beta-SiC, Ge substitutional on Si, charge state 0, 1×10²⁰ defects per cm³ / r2SCAN + T-matrix and Boltzmann transport (remark: this method missed its lab check; may not be converged in the phonon mesh) / κ_ph at T = 200 K: 394 W/(m·K) / κ_ph at T = 400 K: 202 W/(m·K) / κ_ph at T = 600 K: 140 W/(m·K)
diamond cubic Si, substitutional O, spin-1/2 defects of charge -1 at 1×10²⁰ cm⁻³, off-site O in a vacancy-interstitial-type geometry, free-carrier scattering omitted / r2SCAN + T-matrix and Boltzmann transport (remark: this method missed its lab check on dopants that give free carriers; leaves out scattering by the defect's spin or reorientation) / κ_ph at T = 200 K: 90.2 W/(m·K) / κ_ph at T = 400 K: 51.0 W/(m·K) / κ_ph at T = 600 K: 37.1 W/(m·K)
α-Al2O3, Ce substitutional on Al, charge state +1, free-carrier scattering neglected, defect concentration 1 × 10²⁰ cm⁻³, directionally averaged / r2SCAN + T-matrix and Boltzmann transport (remark: this method missed its lab check on dopants that give free carriers; the defect's scattering is probably a little low; may not be converged in the phonon mesh) / κ_ph at T = 200 K: 39.0 W/(m·K) / κ_ph at T = 400 K: 19.8 W/(m·K) / κ_ph at T = 600 K: 13.9 W/(m·K)
wurtzite GaN, As substitutional on Ga, direction-averaged, at a neutral defect density of 1e20 cm^-3 / r2SCAN + T-matrix and Boltzmann transport (remark: this method missed its lab check) / κ_ph at T = 200 K: 169 W/(m·K) / κ_ph at T = 400 K: 90.2 W/(m·K) / κ_ph at T = 600 K: 64.9 W/(m·K)